magnesium mercury sulfide (MgHgS2) (I-42d) by r²SCAN (remark: signs depend on the cell's orientation) → electrons' part of the Pockels coefficient (r63) -2.75 pm/V, electrons' part of the Pockels coefficient (r41) -2.71 pm/V